diamond cubic Si (space group Fd-3m), Zn on Si's site next to interstitial F, charge -1, atom: Si with 3 Si at 2.31 to 2.34 Å, 1 Zn at 2.33 Å and 1 F at 2.94 Å, 2.3 Å from the defect by HSE06 ΔSCF on r2SCAN geometries (remark: such values missed their lab check; one k-point can split like atoms by about 0.3 eV; the frozen core may make Si's shifts 10 to 20% too large) -> ΔE$_{B}$(Si 2p) relative to the perfect crystal -1.14 eV
IGZO (space group P2/m), Zn$_{Ga}$-Zn$_{Ga}$ associate, Ga and Zn ordered in rows, charge 0, spin 1, about C2h symmetry, nucleus: O with 3 Zn at 2.01 to 2.04 Å, with the most spin, mean of 2 alike by r2SCAN on HSE06 geometries -> electric quadrupole interaction constant eQV_zz/h of O-17 -9.07 MHz, ∫(ρ↑ − ρ↓) dV over the atom's Voronoi cell 0.649 electrons
amorphous SiO$_{2}$ with 4.1 OH per 100 Å² of surface, inhibitor layer of pyrrole (bound by pyrrole + OH* → C4H4N* + H2O), 1.45 nm² surface unit cell, packing density 0.7 molecules/nm² by r2SCAN+rVV10 (remark: one patch of a glass that a learned potential made; the slab has a lower form; this layer may not form) -> mean d_N-Si at the adsorbate-surface interface 1.73 Å, mean Bader (QTAIM) charge of a molecule's largest adsorbed fragment -0.79 e, dipole moment change per cell with respect to the uninhibited surface (positive end outward = positive) -0.18 e Å
Ir(111) slab with a p(2×2) array of O adatoms in threefold fcc positions (¼ monolayer), surface Ir atom (bonded to 9 Ir, and to Ta of the adsorbate; 1.2 Å below the adsorbate-free surface's top heavy atom) beside reacted TaCl5 (split into Cl4Ta (on Ir and O) and Cl (on Ir)), adsorbed at an areal density of 0.98/nm² by PBEsol ΔSCF on r2SCAN+rVV10 geometries (remark: its lab check passed, but had no case like this; other products may be lower) -> Ir 4f7/2 core-level binding energy relative to E$_{F}$ (calibrated against one experimental peak) 60.49 eV, XPS chemical shift of Ir 4f7/2 from the substrate component -0.32 eV
the gas-phase dissociation GeMe2(CF3)⁻ → GeMe2 + CF3⁻ by ωB97M-V//ωB97X-D3(BJ) (remark: not checked against measurements; a structure keeps a stray imaginary mode) -> fragmentation energy at 0 K 2.38 eV
β-Si$_{3}$N$_{4}$(0001) with surface densities of 6.0 nm⁻² for NH$_{2}$ and 6.0 nm⁻² for NH, band of the rock of CH3 bonded to C (the 2nd highest in wavenumber of 3 such; 2 modes per cell) at the reacting site after the step N-H* + Hf(NEtMe)4 → N-Hf(NEtMe)3* + HNEtMe, cell area 1.5 nm² by r2SCAN+rVV10 (remark: such values missed their lab check in r2SCAN+rVV10; the product may have lower forms) -> lowest harmonic frequency in the band 889 cm^-1, highest harmonic frequency in the band 901 cm^-1
reaction cyclo[CH2CH2CH2CH2CH]* → cyclo[CH2CH2CH2CHCH]* + H* on Ni/Si-terminated NiSi(010) (axes b < a < c) by harmonic transition-state theory on r2SCAN+rVV10//rev-vdW-DF2 (remark: the same calculation in rev-vdW-DF2 missed its lab check on barriers) -> base-10 logarithm of the forward reaction rate constant in s⁻¹ at 200 °C 2.8, base-10 logarithm of the forward reaction rate constant in s⁻¹ at 300 °C 4.6, base-10 logarithm of the forward reaction rate constant in s⁻¹ at 400 °C 5.9, log10 of the reverse rate coefficient in s⁻¹ per surface site at 300 °C, for unit coverages of the reacting species -1.5
isolated Cl⁰–Ga⁰ atom pair, lowest electronic state obtained, classical binary collision, repulsive part of the potential only, energy in the centre-of-mass frame by scalar-relativistic r2SCAN (remark: not checked against measurements) -> transport cross section at 100 eV 3.34 Å², transport cross section at 300 eV 1.94 Å², transport cross section at 1000 eV 1.01 Å², transport cross section at 3000 eV 0.482 Å²
reaction Ta(CH3NCH2)(N(CH3)2)* → Ta(N(CH3)2)* + CH3NCH2* on N-terminated ε-TaN(10-11) by rev-vdW-DF2 (remark: this method puts whole depositions too far uphill) -> ΔE$_{rxn}$ (species adsorbed separately) -0.06 eV
bare Mo(110), reaction [O]* + Ru(tmm)(CO)3 → [O]Ru(tmm)(CO)2* + CO (Ru(tmm)(CO)3 = tricarbonyl(trimethylenemethane)ruthenium) at a full inhibitor layer of acetic acid (bound by AcOH → C2H3O* + O* + ½ H2; 3.9 per nm²), 1.54 nm² cell by optB88-vdW//r2SCAN+rVV10 (remark: not checked against measurements) -> final-state energy with products adsorbed, relative to reactants at infinite separation 0.05 eV
amorphous HfO$_{2}$ with 6.7 OH per 100 Å² of surface, reaction O-H* + Hf(NMe2)4 → O-Hf(NMe2)3* + HNMe2 (Hf(NMe2)4 = tetrakis(dimethylamido)hafnium) at a full inhibitor layer of aniline (bound by aniline + OH* → C6H6N* + H2O; 4.2 per nm²), 1.19 nm² supercell by optB88-vdW//r2SCAN+rVV10 (remark: not checked against measurements; a surface atom is drawn up, over an unknown barrier; one patch of a glass that a learned potential made) -> final-state energy with products adsorbed, relative to reactants at infinite separation -0.31 eV, reaction energy between isolated reactants and isolated products 0.16 eV
sapphire (aluminum oxide), v$_{O}$ center, charge +1, spin 1/2, about C2 symmetry, nucleus: Al with 5 O at 1.79 to 1.96 Å, 2.94 Å from the atom with the most spin, mean of 2 alike by r2SCAN on HSE06 geometries -> ²⁷Al nuclear quadrupole coupling constant (NQCC) 4.83 MHz, ∫(ρ↑ − ρ↓) dV over the atom's Voronoi cell 0.107 electrons
polar o-HfO$_{2}$ with 3.12% of the cations replaced by Ba and 1.56% of the O sites left vacant as compensation, (001)-oriented film at 0% biaxial strain, single Hf$_{31}$BaO$_{63}$ special quasirandom structure by r2SCAN+rVV10 (remark: not checked against measurements) -> average clamped static dielectric constant 21.2, static dielectric constant normal to the film at fixed strain 22.2, direction-averaged optical permittivity 4.71, κ along the long axis a (static, fixed strain) 19.2, static dielectric constant along b at fixed strain 22.3, κ along the polar axis c (static, fixed strain) 22.2
bare (001) surface of C54-TiSi$_{2}$, C atom (bonded to 2 H and 2 C) of intact adsorbed EtCOOH, adsorbed at an areal density of 0.64/nm² by PBEsol ΔSCF on r2SCAN+rVV10 geometries (remark: its lab check passed, but had no case like this; the thin slab distorts; the surface is metastable, as it has a lower form; a bond of the surface opens) -> C 1s core-level binding energy relative to E$_{F}$ (calibrated against one experimental peak) 285.69 eV
gas-phase ion-pair formation e⁻ + SiH2(NMe3) → SiH(NMe3)⁺ + H⁻ + e⁻ by PBE0-D3(BJ)//ωB97X-D3(BJ) (remark: not checked against measurements) -> minimum energy thermochemically required for the reaction at 0 K 8.63 eV
12.5 cat.% La + 6.25 cat.% Ce co-doped tetragonal HfO$_{2}$ (P42/nmc) with compensating O vacancies on 3.12% of O sites, zero stress, one Hf$_{26}$La$_{4}$Ce$_{2}$O$_{62}$ special quasirandom structure (SQS) by r2SCAN+rVV10 (remark: not checked against measurements; the tetragonal cell is distorted, and is tetragonal only on average; the cell is held, and may deform if free) -> direction-averaged optical permittivity 4.85
gas-phase reaction InH3 → InH2 + H by ωB97M(2)//PBE0-D3(BJ) (remark: not checked against measurements) -> bond dissociation energy at 298 K (as an enthalpy) 301.5 kJ mol⁻¹
amorphous In-Ga-Zn-O (In:Ga:Zn = 1:3:2), O atom (bonded to 3 Ga and 1 Zn; 2.87 Å from the defect) at an O vacancy (charge 0; the missing O was bonded to 1 In, 1 Ga and 1 Zn; nearest metals Ga at 1.4 Å, Zn at 1.6 Å, In at 2.4 Å, Ga at 3.1 Å and In at 3.4 Å) by r2SCAN meta-GGA (remark: not checked against measurements; a learned potential made the glass; with the core hole its sign may differ) -> initial-state O 1s core-level binding energy shift relative to the O average in the defect-free film 0.36 eV, O 1s binding energy shift in the initial-state approximation, relative to the same atom without the defect -0.04 eV
dissociation of adsorbed MoO$_{2}$Br into MoOBr* and O* on Si-terminated t-MoSi$_{2}$(112) (tetragonal) by r2SCAN+rVV10//rev-vdW-DF2 (remark: the same calculation in rev-vdW-DF2 missed its lab check; the surface itself rearranges) -> intrinsic activation energy of the surface step, from the adsorbed reactant 1.06 eV
bare TiN(100), inhibitor layer of butylsilane (bound by SiH3(nBu) → SiC4H11* + ½ H2), 1.78 nm² cell by optB88-vdW//r2SCAN+rVV10 (remark: r2SCAN+rVV10 missed its lab check on layers' densities and losses) -> reaction energy per newly adsorbed molecule as the surface density rises from 0 to 0.6 molecules/nm² -0.68 eV, reaction energy per newly adsorbed molecule as the surface density rises from 0.6 to 1.1 molecules/nm² -0.88 eV, reaction energy per newly adsorbed molecule as the surface density rises from 1.1 to 1.7 molecules/nm² -0.96 eV, reaction energy per newly adsorbed molecule as the surface density rises from 1.7 to 2.2 molecules/nm² -0.91 eV
the reaction CH3O* → CH3* + O* on Al/Sc-terminated Al3Sc(111) by rev-vdW-DF2 -> stretched C-O bond length in the TS geometry (bond breaking) 2.08 Å, imaginary frequency of the transition state (magnitude, rigid slab) 486 cm^-1, total net Bader charge of the adsorbed species in the TS geometry -1.41 e, zero-point energy contribution to the forward activation barrier -0.14 eV
SiH3(NEt2) adsorbed on Ru(0001), with a full layer of H in fcc hollows, molecularly adsorbed at 0.99 per nm² by vdW-DF2 (remark: not checked against measurements) -> ΔE$_{ads}$ (negative means binding) 0.63 eV
V_O with added N near the a-SiO$_{2}$/a-InGaZnO$_{4}$ interface, 1.3 Å deep in a-InGaZnO$_{4}$, measured from interface 1 by HISS (remark: one site in one model; a lower structure may be missing; the passivant doesn't stay bonded at the defect; includes a wider rearrangement of the stack; an unsure charge correction; not checked against measurements) -> N binding energy with E$_{F}$ at the valence band edge of a-InGaZnO$_{4}$ (free-atom reference, positive = bound) 5.62 eV, energy gain on capture of a free N atom (positive if bound), Fermi level at the centre of the a-InGaZnO$_{4}$ gap 2.07 eV
the gas-phase abstraction Ru(PhEt)(chd) + OH → Ru(cyclo[C(CHCH3)CHCHCHCHCH])(chd) + H2O, PhEt: ethylbenzene, chd: 1,3-cyclohexadiene by ωB97X-D3(BJ) -> ΔS‡(298 K, 1 bar) relative to separated reactants on the doublet surface -152.8 J/(mol K), ZPE(TS) − ΣZPE(isolated reactants) for the doublet path -2.5 kJ mol⁻¹
isolated Br⁰–Sr⁰ atom pair, energies in the center-of-mass system, collision at zero impact parameter, lowest state found by scalar-relativistic CCSD(T) (remark: not checked against measurements) -> internuclear separation at closest approach for E = 1000 eV 0.625 Å, internuclear separation at closest approach for E = 3000 eV 0.4423 Å
SiCl(ads) → Cl(ads) + Si(ads) on PtSi(011) (Si termination, cell axes b < a < c) by harmonic transition-state theory on optB88-vdW//rev-vdW-DF2 (remark: the same calculation in rev-vdW-DF2 missed its lab check on barriers) -> base-10 logarithm of the forward reaction rate constant in s⁻¹ at 200 °C 8.8, base-10 logarithm of the forward reaction rate constant in s⁻¹ at 300 °C 9.4, base-10 logarithm of the forward reaction rate constant in s⁻¹ at 400 °C 9.9, log10 of the reverse rate coefficient in s⁻¹ per surface site at 300 °C, for unit coverages of the reacting species 7.3
bare (110) face of RuAl, surface Ru atom (bonded to H, 6 Al and 4 Ru, and to C of the adsorbate; 0.1 Å above the adsorbate-free surface's top heavy atom; one of 2 alike) beside reacted InMe3 (split into CH3In (on Al and Ru) and 2 × CH3 (on Al and Ru)), adsorbed at an areal density of 1.00/nm² by RPBE ΔSCF on r2SCAN+rVV10 geometries (remark: its lab check passed, but had no case like this; its calibration, in a metal, may not carry over; other products may be lower) -> Ru 3d5/2 core-level binding energy relative to E$_{F}$ (calibrated against one experimental peak) 278.81 eV
isolated Se⁰–Kr⁰ atom pair, interaction energy as a fraction of the bare internuclear repulsion, lowest state identified by scalar-relativistic r2SCAN (remark: not checked against measurements) -> screening function at an interatomic distance of 0.7 Å 0.0245, screening function at an interatomic distance of 0.8 Å 0.0169, screening function at an interatomic distance of 0.9 Å 0.0121, screening function at an interatomic distance of 1 Å 0.00892, screening function at an interatomic distance of 1.1 Å 0.00658, screening function at an interatomic distance of 1.2 Å 0.00483
Al(N(CH3)2)Br adsorbed on Al-terminated γ-TiAl(110) by optB88-vdW//rev-vdW-DF2 (remark: the same calculation in rev-vdW-DF2 missed its lab check) -> formation energy relative to Al(s), HBr(g), CH$_{4}$(g), NH$_{3}$(g) and H$_{2}$(g) -1.72 eV
oxygen vacancy (V_O) in amorphous indium gallium zinc oxide with In:Ga:Zn = 3:2:1, sample #5, 174 atoms by r2SCAN meta-GGA (remark: a learned potential made the glass; not checked against measurements; the RPA puts such levels lower in energy) -> depth of the thermodynamic transition level ε(+2/0) below the CBM, using the most stable site for each charge -0.29 eV
amorphous In-Ga-Zn-O (In:Ga:Zn = 2:1:2), In atom (neighbours O at 2.06, 2.07, 2.09, 2.21 and 2.31 Å; nearest metal Zn at 2.92 Å; 5.73 Å from the defect) at an O vacancy holding one H (charge 0; as H on metal; the missing O was bonded to 1 In, 1 Ga and 1 Zn; nearest metals Ga at 1.8 Å, Zn at 1.9 Å, In at 2.7 Å, Zn at 3.0 Å and Zn at 3.3 Å) by HSE06 on r2SCAN geometries (remark: not checked against measurements; a learned potential made the glass; it may ionize in a larger cell; this method's Ga and In couplings were 30 to 70% too small in two measured radicals; the isotropic part lacks core polarization; this form is never the stable one in HSE06) -> ¹¹⁵In isotropic hyperfine coupling constant 125 MHz, ¹¹⁵In A-tensor principal value (smallest by absolute value) 121 MHz, principal value of A(¹¹⁵In) with the second-largest magnitude 122 MHz, strongest principal hyperfine coupling to the indium-115 nucleus 133 MHz
Re7B3 (space group P63mc), r2SCAN structure by HSE06 + Boltzmann transport with a constant mean free path (remark: the same calculation in r2SCAN missed its lab check; a component's sign depends on the scattering that is assumed) -> low-field ordinary Hall constant at 295 K for a field applied along the a direction (positive if hole-like) -0.305 ×10⁻¹⁰ m³/C, normal Hall coefficient at 295 K in a weak magnetic field parallel to c (negative for n-type conduction) -2.01 ×10⁻¹⁰ m³/C, low-field ordinary Hall constant at 295 K, averaged over field directions (positive if hole-like) -0.873 ×10⁻¹⁰ m³/C